Relaxed structures from a DFT study of the (50-53) twin boundary in WC-type TaN

They can include metastable forms and reference structures, such as a clean host or a free molecule. Learned potentials proposed many of the starting structures, and made any amorphous part.

One form of the boundary (60 N and 60 Ta atoms), relaxed in r2SCAN:
120
Lattice="2.9365 0 0 1.4683 16.3172 0 0 0 28.3338" pbc="T T T"
N 2.926 7.64 0.193
Ta 1.458 9.301 0.273
N 1.46 1.356 0.616
Ta 2.928 3.041 0.698
N 1.458 11.349 1.12
Ta 2.926 13.021 1.173
N 2.927 5.096 1.533
Ta 1.458 6.769 1.618
Ta 2.929 0.465 2.017
N 2.928 15.099 1.97
N 1.457 8.81 2.471
Ta 2.924 10.474 2.566
N 2.93 2.603 2.816
Ta 1.46 4.26 2.962
N 2.922 12.531 3.389
Ta 1.459 14.225 3.414
N 1.458 6.316 3.733
Ta 2.926 7.886 3.898
N 2.932 0.027 4.161
Ta 1.464 1.723 4.213
N 2.922 9.962 4.738
Ta 1.449 11.631 4.836
N 1.465 3.736 5.041
N 1.464 13.918 5.529
Ta 2.933 15.481 5.557
Ta 1.463 5.697 5.75
N 2.927 7.366 6.125
N 1.468 1.334 6.219
Ta 1.452 9.041 6.186
Ta 2.935 2.97 6.397
Ta 1.486 14.097 7.682
N 2.958 12.582 7.769
Ta 1.518 11.155 7.968
Ta 1.476 0.613 8.137
N 2.942 2.239 8.331
Ta 2.94 6.789 8.37
N 1.478 8.587 8.434
N 2.947 14.989 8.992
Ta 1.474 3.213 9.455
N 2.943 4.894 9.473
Ta 2.95 9.364 9.896
N 1.482 10.96 10.037
N 1.476 1.062 10.346
Ta 1.478 15.656 10.387
N 2.946 7.348 10.702
Ta 1.476 5.704 10.802
Ta 2.947 11.959 11.279
N 1.478 13.597 11.29
Ta 2.945 1.938 11.721
N 1.477 3.624 11.65
N 2.947 9.87 12.106
Ta 1.479 8.203 12.17
Ta 2.946 14.484 12.635
N 1.477 16.171 12.553
N 1.478 6.155 13.007
Ta 2.946 4.485 13.08
N 2.946 12.395 13.437
Ta 1.478 10.736 13.518
N 2.946 2.419 13.907
Ta 1.477 0.74 13.964
Ta 2.947 7.016 14.44
N 1.479 8.677 14.36
N 2.945 14.961 14.783
Ta 1.477 13.276 14.865
Ta 1.478 3.296 15.34
N 2.947 4.968 15.286
N 1.477 11.222 15.7
Ta 2.947 9.548 15.784
N 1.477 1.218 16.137
Ta 1.476 15.852 16.183
N 2.948 7.507 16.638
Ta 1.481 5.843 16.733
N 1.475 13.714 16.982
Ta 2.944 12.057 17.129
Ta 2.945 2.093 17.581
N 1.483 3.786 17.556
N 2.947 10.001 17.9
Ta 1.479 8.431 18.065
N 1.473 16.29 18.327
Ta 2.941 14.594 18.379
N 1.483 6.355 18.905
Ta 2.955 4.686 19.003
N 2.94 12.581 19.208
Ta 1.472 0.837 19.724
N 2.94 2.399 19.696
Ta 2.941 10.62 19.917
N 1.478 8.951 20.291
Ta 2.953 7.277 20.353
N 2.937 14.983 20.385
Ta 1.47 13.348 20.564
Ta 2.919 2.22 21.849
N 1.447 3.735 21.936
Ta 2.887 5.162 22.135
Ta 2.929 15.704 22.304
Ta 1.465 9.529 22.537
N 1.463 14.078 22.498
N 2.927 7.731 22.601
N 1.458 1.329 23.159
N 1.462 11.423 23.64
Ta 2.93 13.104 23.621
Ta 1.455 6.954 24.063
N 2.923 5.357 24.204
N 2.928 15.255 24.513
Ta 2.927 0.662 24.553
N 1.459 8.969 24.869
Ta 2.929 10.614 24.969
Ta 1.458 4.359 25.446
N 2.927 2.72 25.457
N 2.928 12.693 25.817
Ta 1.46 14.379 25.887
N 1.457 6.447 26.273
Ta 2.926 8.114 26.337
N 2.928 0.146 26.72
Ta 1.459 1.833 26.802
N 2.927 10.162 27.174
Ta 1.459 11.832 27.247
N 1.459 3.922 27.604
Ta 2.926 5.581 27.685
N 1.459 13.898 28.073
Ta 2.928 15.578 28.131

One form of the boundary (120 N and 120 Ta atoms), relaxed in r2SCAN:
240
Lattice="5.873 0 0 -1.4683 16.3172 0 0 0 28.1144" pbc="T T T"
N -0.05 7.784 0.211
N 2.886 7.784 0.213
Ta 1.42 9.445 0.327
Ta 4.359 9.446 0.329
N 1.427 1.509 0.58
N 4.364 1.509 0.579
Ta -0.045 3.195 0.666
Ta 2.891 3.195 0.664
N 1.424 11.484 1.188
N 4.362 11.484 1.19
Ta -0.043 13.153 1.203
Ta 2.894 13.152 1.202
N -0.047 5.246 1.517
N 2.89 5.246 1.515
Ta 1.419 6.917 1.636
Ta 4.359 6.916 1.634
N -0.043 15.247 1.946
N 2.895 15.244 1.946
Ta -0.04 0.616 1.974
Ta 2.897 0.618 1.976
N 1.421 8.964 2.54
N 4.362 8.964 2.541
Ta -0.045 10.622 2.653
Ta 2.89 10.622 2.66
N -0.038 2.742 2.769
N 2.898 2.743 2.774
Ta 1.428 4.404 2.941
Ta 4.361 4.401 2.937
N -0.055 12.688 3.448
Ta 1.419 14.376 3.373
Ta 4.355 14.369 3.382
N 2.879 12.662 3.48
N 4.367 6.45 3.737
N 1.419 6.452 3.739
Ta -0.043 8.033 3.964
Ta 2.895 8.043 3.957
N 2.899 0.18 4.092
N 5.83 0.176 4.089
Ta 1.432 1.857 4.156
Ta 4.374 1.855 4.157
N -0.051 10.101 4.91
N 2.892 10.123 4.868
N 1.426 3.824 5.004
N 4.401 3.82 5
Ta 1.392 11.833 4.98
Ta 4.36 11.838 5.031
N 1.431 14.174 5.433
N 4.341 14.129 5.455
Ta -0.053 15.649 5.474
Ta 2.894 15.648 5.49
Ta 4.415 5.786 5.742
Ta 1.429 5.794 5.759
N -0.038 7.421 6.092
N 2.897 7.488 6.072
N 1.44 1.406 6.158
N 4.393 1.405 6.162
Ta -0.019 2.993 6.367
Ta 2.916 3.008 6.381
Ta 1.429 9.116 6.39
Ta 4.361 9.119 6.374
N 0.082 12.434 6.762
N 2.925 5.062 6.859
Ta 4.32 14.043 7.519
Ta 1.348 14.106 7.492
Ta 1.8 11.439 7.884
Ta 4.712 11.349 7.957
Ta 1.466 0.545 8.06
Ta 4.407 0.544 8.066
N 0.004 2.15 8.274
N 2.941 2.153 8.275
Ta 0.02 6.588 8.327
Ta 2.96 6.557 8.317
N 1.512 8.217 8.411
N 4.439 8.218 8.417
N -0.031 14.854 8.874
N 2.921 14.864 8.871
Ta 1.478 3.072 9.431
Ta 4.421 3.074 9.43
N 0.026 4.733 9.426
N 2.962 4.726 9.485
Ta 0.091 9.169 9.729
Ta 3.018 9.176 9.736
N 1.572 10.805 9.814
N 4.513 10.776 9.878
N 1.483 0.934 10.259
N 4.417 0.934 10.261
Ta 1.482 15.519 10.259
Ta 4.413 15.526 10.26
N 0.047 7.194 10.654
N 2.983 7.19 10.657
Ta 1.502 5.549 10.769
Ta 4.439 5.55 10.769
Ta 0.09 11.803 11.093
Ta 3.024 11.807 11.09
N 1.52 13.471 11.154
N 4.455 13.47 11.158
Ta 0.025 1.795 11.648
Ta 2.961 1.793 11.648
N 1.495 3.481 11.603
N 4.436 3.481 11.604
N 0.07 9.722 11.965
N 3.001 9.724 11.96
Ta 1.522 8.062 12.077
Ta 4.459 8.062 12.076
N -1.436 16.024 12.436
N 1.501 16.024 12.435
Ta 0.041 14.329 12.492
Ta 2.979 14.329 12.493
Ta 0.038 4.344 13.028
Ta 2.973 4.344 13.029
N 1.511 6.016 12.959
N 4.447 6.016 12.958
N 0.054 12.245 13.295
N 2.989 12.246 13.294
Ta 1.524 10.592 13.382
Ta 4.461 10.592 13.382
N 0.037 2.278 13.821
N 2.973 2.278 13.821
Ta 1.503 0.592 13.85
Ta 4.44 0.592 13.85
N 1.519 8.533 14.27
N 4.455 8.533 14.269
Ta 0.046 6.872 14.386
Ta 2.984 6.872 14.384
N 0.041 14.808 14.637
N 2.977 14.808 14.637
Ta 1.513 13.123 14.722
Ta 4.45 13.122 14.723
N 0.042 4.833 15.247
N 2.981 4.833 15.245
Ta 1.511 3.165 15.259
Ta 4.448 3.164 15.26
N 1.515 11.071 15.572
N 4.452 11.071 15.574
Ta 0.046 9.402 15.692
Ta 2.985 9.4 15.693
N 1.51 1.073 16.003
N 4.447 1.07 16.003
Ta 1.508 15.699 16.033
Ta 4.445 15.702 16.031
N 0.043 7.354 16.598
N 2.984 7.353 16.598
Ta 1.515 5.695 16.717
Ta 4.45 5.695 16.71
N 1.507 13.575 16.831
N 4.443 13.575 16.826
Ta 0.043 11.916 16.994
Ta 2.977 11.913 16.998
Ta 0.05 1.949 17.439
Ta 2.986 1.941 17.431
N 4.46 3.629 17.505
N 1.526 3.656 17.537
N 0.038 9.867 17.794
N 2.986 9.865 17.796
Ta 1.51 8.274 18.014
Ta 4.448 8.284 18.021
N -1.426 16.141 18.146
N 1.506 16.137 18.149
Ta 0.031 14.462 18.214
Ta 2.973 14.461 18.213
N 1.512 6.194 18.925
Ta 3.012 4.485 19.037
N 4.456 6.216 18.967
Ta 0.044 4.479 19.088
N 0.004 12.497 19.057
N 2.979 12.493 19.061
Ta 1.511 0.669 19.547
Ta 4.458 0.668 19.531
N 2.974 2.143 19.49
N 0.064 2.188 19.512
Ta -0.01 10.531 19.8
Ta 2.976 10.523 19.816
N 1.508 8.829 20.129
N 4.443 8.896 20.149
N 0.011 14.912 20.219
N 2.965 14.911 20.215
Ta 0.044 7.198 20.431
Ta 2.976 7.201 20.447
Ta 1.488 13.309 20.438
Ta 4.424 13.324 20.424
N 4.323 3.883 20.82
N 1.48 11.256 20.916
Ta 3.057 2.211 21.549
Ta 0.085 2.274 21.576
Ta 2.605 4.879 21.941
Ta -0.307 4.969 22.014
Ta -0.002 15.773 22.123
Ta 2.938 15.772 22.117
N 1.463 14.164 22.333
N 4.401 14.167 22.332
Ta 4.385 9.729 22.384
Ta 1.444 9.76 22.374
N -0.034 8.099 22.474
N 2.893 8.101 22.468
N 1.483 1.454 22.928
N 4.436 1.464 22.931
N 1.443 11.592 23.542
N 4.378 11.584 23.483
Ta -0.016 13.243 23.487
Ta 2.927 13.245 23.488
Ta 1.387 7.141 23.794
Ta 4.314 7.148 23.786
N -0.108 5.541 23.935
N 2.832 5.512 23.871
Ta -0.009 0.791 24.317
Ta 2.923 0.798 24.316
N -0.013 15.383 24.318
N 2.922 15.383 24.317
N 1.422 9.127 24.714
N 4.358 9.123 24.711
Ta -0.034 10.768 24.827
Ta 2.903 10.768 24.826
Ta 1.381 4.51 25.147
N -0.05 2.847 25.215
N 2.885 2.846 25.211
Ta 4.314 4.515 25.151
N -0.031 12.836 25.661
N 2.909 12.836 25.66
Ta 1.443 14.524 25.705
Ta 4.38 14.523 25.705
N 1.404 6.593 26.017
N 4.335 6.595 26.022
Ta -0.055 8.255 26.134
Ta 2.883 8.255 26.134
N 2.904 0.294 26.493
N 5.841 0.294 26.493
Ta 4.363 1.988 26.549
Ta 1.426 1.988 26.55
N -0.043 10.302 27.015
N 2.894 10.302 27.016
Ta 1.431 11.973 27.086
Ta 4.367 11.973 27.086
N 1.416 4.071 27.352
N 4.351 4.073 27.352
Ta -0.056 5.726 27.439
Ta 2.88 5.725 27.44
N 1.432 14.039 27.879
N 4.368 14.039 27.878
Ta -0.035 15.725 27.908
Ta 2.901 15.725 27.907

One form of the boundary (60 N and 60 Ta atoms), relaxed in r2SCAN:
120
Lattice="2.9365 0 0 1.4683 16.3172 0 0 0 28.05" pbc="T T T"
N 2.937 1.614 0.136
Ta 1.468 3.298 0.227
N 2.937 11.585 0.731
Ta 1.468 13.25 0.736
N 1.468 5.365 1.087
Ta 2.937 7.023 1.214
Ta 1.468 0.722 1.521
N 1.468 15.347 1.478
N 2.937 9.079 2.105
Ta 1.468 10.736 2.21
N 1.468 2.831 2.352
Ta 2.937 4.49 2.501
Ta 2.937 14.468 2.893
N 1.468 12.768 3
N 2.937 6.52 3.391
Ta 1.468 8.191 3.54
N 1.468 0.271 3.62
Ta 2.937 1.944 3.72
N 1.468 10.24 4.468
Ta 2.937 11.946 4.565
N 2.937 3.996 4.662
Ta 1.468 5.627 4.842
N 2.937 14.231 4.939
Ta 1.468 15.726 4.996
N 1.468 7.622 5.626
N 2.937 1.447 5.714
Ta 1.468 3.002 6.012
Ta 2.937 9.117 5.957
N 1.468 12.487 6.381
Ta 2.937 14.082 6.979
Ta 2.937 11.381 7.533
Ta 2.937 0.477 7.598
N 1.468 2.05 7.842
Ta 1.468 6.478 7.776
N 2.937 8.101 7.936
N 1.468 14.764 8.385
N 1.468 4.654 8.916
Ta 2.937 2.991 8.958
Ta 1.468 9.051 9.247
N 2.937 10.655 9.402
N 2.937 0.827 9.79
Ta 2.937 15.415 9.785
N 1.468 7.093 10.198
Ta 2.937 5.468 10.267
Ta 1.468 11.685 10.623
N 2.937 13.362 10.677
N 2.937 3.396 11.114
Ta 1.468 1.694 11.167
N 1.468 9.61 11.502
Ta 2.937 7.959 11.61
Ta 1.468 14.217 12.016
N 2.937 15.92 11.953
Ta 1.468 4.252 12.535
N 2.937 5.916 12.474
N 1.468 12.138 12.833
Ta 2.937 10.483 12.924
N 1.468 2.181 13.327
Ta 2.937 0.488 13.361
N 2.937 8.428 13.81
Ta 1.468 6.768 13.914
N 1.468 14.704 14.161
Ta 2.937 13.019 14.252
Ta 2.937 3.067 14.761
N 1.468 4.732 14.756
N 2.937 10.952 15.112
Ta 1.468 9.294 15.239
N 2.937 0.971 15.503
Ta 2.937 15.596 15.546
N 1.468 7.239 16.13
Ta 2.937 5.581 16.235
N 2.937 13.486 16.377
Ta 1.468 11.827 16.526
Ta 1.468 1.85 16.918
N 2.937 3.549 17.025
N 1.468 9.797 17.416
Ta 2.937 8.126 17.565
N 2.937 16.046 17.645
Ta 1.468 14.373 17.745
N 2.937 6.077 18.493
Ta 1.468 4.371 18.59
N 1.468 12.322 18.687
Ta 2.937 10.691 18.867
Ta 2.937 0.591 19.021
N 1.468 2.087 18.964
N 2.937 8.695 19.651
N 1.468 14.87 19.739
Ta 1.468 7.2 19.982
Ta 2.937 13.316 20.037
N 2.937 3.831 20.406
Ta 1.468 2.235 21.004
Ta 1.468 4.936 21.558
Ta 1.468 15.84 21.623
Ta 2.937 9.839 21.801
N 2.937 14.267 21.867
N 1.468 8.216 21.961
N 2.937 1.553 22.41
N 2.937 11.663 22.941
Ta 1.468 13.326 22.983
Ta 2.937 7.266 23.272
N 1.468 5.662 23.427
Ta 1.468 0.902 23.81
N 1.468 15.49 23.815
N 2.937 9.224 24.223
Ta 1.468 10.849 24.292
Ta 2.937 4.633 24.648
N 1.468 2.955 24.702
N 1.468 12.922 25.139
Ta 2.937 14.623 25.192
N 2.937 6.707 25.527
Ta 1.468 8.358 25.635
N 1.468 0.397 25.978
Ta 2.937 2.1 26.041
N 1.468 10.401 26.499
Ta 2.937 12.065 26.56
N 2.937 4.179 26.858
Ta 1.468 5.834 26.949
N 2.937 14.136 27.352
Ta 1.468 15.829 27.386
N 1.468 7.889 27.835
Ta 2.937 9.549 27.939

One form of the boundary (60 N and 60 Ta atoms), relaxed in r2SCAN:
120
Lattice="2.9365 0 0 1.4683 16.3172 0 0 0 27.8614" pbc="T T T"
N 0.734 6.07 0.203
Ta 2.202 7.764 0.274
N 3.671 16.124 0.636
Ta 0.734 1.469 0.729
N 2.202 9.843 1.098
Ta 3.671 11.522 1.171
N 0.734 3.511 1.573
Ta 2.202 5.174 1.607
N 3.671 13.586 1.988
Ta 2.202 15.25 2.063
N 2.202 7.281 2.404
Ta 3.671 8.98 2.513
N 0.734 1.007 2.922
Ta 2.202 2.662 3.038
N 3.671 11.04 3.344
Ta 2.202 12.703 3.42
N 2.202 4.683 3.84
Ta 0.734 6.371 3.769
N 2.202 14.773 4.216
Ta 2.202 0.136 4.339
N 3.671 8.545 4.625
Ta 2.202 10.2 4.817
N 2.202 2.157 5.276
Ta 0.734 3.847 5.403
N 2.202 12.219 5.549
Ta 3.671 13.949 5.661
N 0.734 6.074 5.8
Ta 2.202 7.566 5.869
N 3.671 15.929 6.403
Ta 0.734 1.039 6.753
N 2.202 4.331 7.213
Ta 3.671 11.894 7.386
N 2.202 13.687 7.418
Ta 0.734 5.885 7.836
Ta 0.734 3.216 8.36
Ta 2.202 8.525 8.37
N 3.671 10.104 8.499
Ta 3.671 14.685 8.698
N 2.202 16.281 8.762
N 2.202 6.526 9.231
N 3.671 12.63 9.594
Ta 2.202 10.961 9.769
Ta 2.202 0.895 10.076
N 0.734 2.482 10.229
Ta 0.734 7.18 10.609
N 2.202 8.893 10.598
N 3.671 15.165 10.923
Ta 2.202 13.51 11.015
Ta 2.202 3.485 11.454
N 0.734 5.15 11.516
N 2.202 11.447 11.905
Ta 3.671 9.748 11.986
N 2.202 1.386 12.298
Ta 2.202 16.039 12.373
N 0.734 7.678 12.794
Ta 2.202 5.991 12.861
N 2.202 13.986 13.222
Ta 3.671 12.322 13.299
Ta 0.734 2.263 13.723
N 2.202 3.92 13.665
N 3.671 10.247 14.134
Ta 2.202 8.553 14.204
N 0.734 0.193 14.567
Ta 3.671 14.848 14.66
N 2.202 6.474 15.028
Ta 0.734 4.795 15.102
Ta 2.202 11.143 15.538
N 3.671 12.806 15.503
N 0.734 2.731 15.919
Ta 2.202 1.067 15.993
N 2.202 9.036 16.335
Ta 0.734 7.337 16.444
N 3.671 15.31 16.853
Ta 2.202 13.655 16.969
N 0.734 5.277 17.275
Ta 2.202 3.614 17.351
Ta 3.671 9.947 17.699
N 2.202 11.634 17.771
N 2.202 1.544 18.147
Ta 2.202 16.181 18.269
N 0.734 7.772 18.556
Ta 2.202 6.117 18.748
N 2.202 14.16 19.207
Ta 3.671 12.47 19.334
N 2.202 4.098 19.48
Ta 0.734 2.368 19.592
N 3.671 10.243 19.731
Ta 2.202 8.752 19.8
N 0.734 0.388 20.334
Ta 3.671 15.279 20.683
N 2.202 11.986 21.144
N 2.202 2.631 21.349
Ta 0.734 4.423 21.317
Ta 3.671 10.432 21.767
Ta 2.202 7.792 22.301
Ta 3.671 13.101 22.291
N 0.734 6.213 22.43
Ta 0.734 1.632 22.629
N 2.202 0.036 22.692
N 2.202 9.791 23.162
N 0.734 3.687 23.525
Ta 2.202 5.356 23.7
Ta 2.202 15.422 24.007
N 3.671 13.835 24.16
N 2.202 7.424 24.529
Ta 3.671 9.137 24.539
N 0.734 1.152 24.854
Ta 2.202 2.807 24.946
N 3.671 11.168 25.447
Ta 2.202 12.832 25.384
N 2.202 4.87 25.835
Ta 0.734 6.569 25.917
N 2.202 14.931 26.229
Ta 2.202 0.278 26.304
N 3.671 8.639 26.725
Ta 2.202 10.326 26.792
N 2.202 2.331 27.152
Ta 0.734 3.995 27.23
N 2.202 12.397 27.596
Ta 3.671 14.054 27.654

The cleaved cell (60 N and 60 Ta atoms, net moment 0.9 μB), relaxed in r2SCAN:
120
Lattice="2.9365 0 0 1.4683 16.3172 0 0 0 41.05" pbc="T T F"
N 1.469 12.239 6.995
Ta 2.937 13.745 7.247
Ta 2.937 10.72 7.356
Ta 2.937 0.334 7.547
N 1.469 1.896 7.585
Ta 1.469 6.693 8.047
N 2.937 8.384 7.999
N 1.469 14.69 8.392
Ta 2.937 2.911 8.762
N 1.469 4.63 8.802
Ta 1.469 9.168 9.39
N 2.937 10.795 9.394
N 2.937 0.8 9.662
Ta 2.937 15.391 9.767
Ta 2.937 5.422 10.22
N 1.469 7.094 10.156
Ta 1.469 11.733 10.701
N 2.937 13.355 10.703
N 2.937 3.355 10.998
Ta 1.469 1.692 11.063
Ta 2.937 7.953 11.631
N 1.469 9.639 11.554
N 2.937 15.929 11.915
Ta 1.469 14.245 12.03
N 2.937 5.9 12.432
Ta 1.469 4.235 12.47
N 1.469 12.157 12.849
Ta 2.937 10.494 12.955
Ta 2.937 0.512 13.315
N 1.469 2.182 13.258
N 2.937 8.425 13.813
Ta 1.469 6.759 13.892
N 1.469 14.728 14.148
Ta 2.937 13.04 14.258
Ta 2.937 3.076 14.711
N 1.469 4.73 14.708
N 2.937 10.964 15.116
Ta 1.469 9.296 15.24
N 2.937 0.988 15.461
Ta 2.937 15.621 15.523
N 1.469 7.239 16.108
Ta 2.937 5.584 16.204
N 2.937 13.506 16.369
Ta 1.469 11.843 16.523
Ta 1.469 1.869 16.883
N 2.937 3.557 16.983
N 1.469 9.808 17.403
Ta 2.937 8.131 17.549
N 2.937 16.068 17.619
Ta 1.469 14.396 17.73
N 2.937 6.083 18.463
Ta 1.469 4.379 18.56
N 1.469 12.341 18.676
N 1.469 2.108 18.932
Ta 2.937 10.704 18.855
Ta 2.937 0.615 18.993
N 2.937 8.702 19.629
N 1.469 14.897 19.72
Ta 1.469 7.207 19.955
Ta 2.937 13.34 20.024
N 2.937 3.842 20.374
Ta 1.469 2.251 20.978
Ta 1.469 4.945 21.527
Ta 1.469 15.87 21.605
Ta 2.937 9.841 21.778
N 2.937 14.302 21.849
N 1.469 8.217 21.93
N 2.937 1.582 22.393
N 2.937 11.685 22.902
Ta 1.469 13.355 22.956
Ta 2.937 7.261 23.234
N 1.469 5.655 23.398
Ta 1.469 0.928 23.8
N 1.469 15.521 23.801
N 2.937 9.237 24.166
Ta 1.469 10.868 24.247
Ta 2.937 4.63 24.625
N 1.469 2.961 24.699
N 1.469 12.951 25.108
Ta 2.937 14.654 25.176
N 2.937 6.704 25.485
Ta 1.469 8.36 25.578
N 1.469 0.417 25.981
Ta 2.937 2.11 26.047
N 1.469 10.419 26.438
Ta 2.937 12.093 26.516
N 2.937 4.173 26.856
Ta 1.469 5.824 26.91
N 2.937 14.171 27.338
Ta 1.469 15.858 27.394
N 1.469 7.888 27.762
Ta 2.937 9.557 27.855
N 2.937 1.616 28.214
Ta 1.469 3.294 28.293
N 2.937 11.625 28.7
Ta 1.469 13.296 28.757
N 1.469 5.35 29.121
Ta 2.937 7.003 29.182
Ta 1.469 0.726 29.617
N 1.469 15.376 29.557
N 2.937 9.097 30.018
Ta 1.469 10.768 30.138
N 1.469 2.811 30.454
Ta 2.937 4.477 30.565
N 1.469 12.818 30.963
Ta 2.937 14.507 30.991
N 2.937 6.522 31.383
Ta 1.469 8.207 31.418
N 1.469 0.24 31.78
Ta 2.937 1.908 31.847
N 1.469 10.307 32.311
Ta 2.937 11.998 32.427
N 2.937 3.988 32.753
Ta 1.469 5.677 32.852
N 2.937 14.153 33.104
Ta 1.469 15.632 33.18
N 1.469 7.781 33.502
Ta 2.937 9.238 33.621
N 2.937 1.452 33.938
Ta 1.469 2.899 34.055

The cleaved cell (60 N and 60 Ta atoms, net moment 1.1 μB), relaxed in r2SCAN:
120
Lattice="2.9365 0 0 1.4683 16.3172 0 0 0 41.05" pbc="T T F"
N 1.469 7.422 6.489
Ta 2.937 8.617 6.851
N 1.469 12.656 7.242
Ta 2.937 14.087 7.618
Ta 2.937 11.264 7.785
Ta 2.937 0.427 8.053
N 1.469 1.965 8.121
Ta 1.469 6.489 8.536
N 2.937 8.073 8.724
N 1.469 14.776 8.915
Ta 2.937 2.926 9.333
N 1.469 4.579 9.388
Ta 1.469 9.15 9.833
N 2.937 10.817 9.804
N 2.937 0.825 10.197
Ta 2.937 15.425 10.289
N 1.469 7.058 10.735
Ta 2.937 5.405 10.804
Ta 1.469 11.742 11.154
N 2.937 13.373 11.19
Ta 1.469 1.699 11.613
N 2.937 3.351 11.563
N 1.469 9.645 12.005
Ta 2.937 7.955 12.128
N 2.937 15.934 12.436
Ta 1.469 14.247 12.531
Ta 1.469 4.232 13.028
N 2.937 5.901 12.983
N 1.469 12.157 13.33
Ta 2.937 10.502 13.429
Ta 2.937 0.507 13.846
N 1.469 2.176 13.802
N 2.937 8.435 14.311
Ta 1.469 6.767 14.414
N 1.469 14.724 14.656
Ta 2.937 13.037 14.755
N 1.469 4.732 15.247
Ta 2.937 3.074 15.251
N 2.937 10.967 15.607
Ta 1.469 9.305 15.736
N 2.937 0.981 15.989
Ta 2.937 15.614 16.041
N 1.469 7.247 16.623
Ta 2.937 5.588 16.729
N 2.937 13.503 16.873
Ta 1.469 11.843 17.022
Ta 1.469 1.864 17.41
N 2.937 3.558 17.514
N 1.469 9.811 17.906
Ta 2.937 8.138 18.058
N 2.937 16.063 18.137
Ta 1.469 14.391 18.242
N 2.937 6.089 18.983
Ta 1.469 4.382 19.083
N 1.469 12.339 19.18
Ta 2.937 10.705 19.359
Ta 2.937 0.609 19.513
N 1.469 2.104 19.455
N 2.937 8.708 20.141
N 1.469 14.891 20.234
Ta 1.469 7.209 20.469
Ta 2.937 13.335 20.534
N 2.937 3.844 20.895
Ta 1.469 2.252 21.498
Ta 1.469 4.947 22.049
Ta 1.469 15.869 22.119
Ta 2.937 9.839 22.287
N 1.469 8.215 22.446
N 2.937 14.299 22.359
N 2.937 1.583 22.91
N 2.937 11.68 23.412
Ta 1.469 13.35 23.464
Ta 2.937 7.264 23.756
N 1.469 5.659 23.923
Ta 1.469 0.93 24.313
N 1.469 15.521 24.311
N 2.937 9.232 24.688
Ta 1.469 10.862 24.759
N 1.469 2.968 25.217
Ta 2.937 4.639 25.153
N 1.469 12.947 25.614
Ta 2.937 14.652 25.682
N 2.937 6.705 26.022
Ta 1.469 8.359 26.104
N 1.469 0.419 26.488
Ta 2.937 2.115 26.56
N 1.469 10.412 26.951
Ta 2.937 12.086 27.02
N 2.937 4.183 27.381
Ta 1.469 5.835 27.452
N 2.937 14.172 27.835
Ta 1.469 15.859 27.897
N 1.469 7.886 28.311
Ta 2.937 9.547 28.376
N 2.937 1.618 28.721
Ta 1.469 3.297 28.806
N 2.937 11.627 29.19
Ta 1.469 13.295 29.248
N 1.469 5.367 29.656
Ta 2.937 7.032 29.767
Ta 1.469 0.722 30.12
N 1.469 15.371 30.057
N 2.937 9.085 30.586
Ta 1.469 10.767 30.624
N 1.469 2.806 30.959
Ta 2.937 4.474 31.072
N 1.469 12.826 31.435
Ta 2.937 14.496 31.486
N 2.937 6.56 31.941
Ta 1.469 8.268 32.066
N 1.469 0.228 32.274
Ta 2.937 1.892 32.348
N 1.469 10.424 32.734
Ta 2.937 11.9 32.824
N 2.937 3.945 33.247
Ta 1.469 5.608 33.325
N 2.937 14.164 33.611
Ta 1.469 15.607 33.682
N 2.937 1.418 34.435
Ta 1.469 2.867 34.561
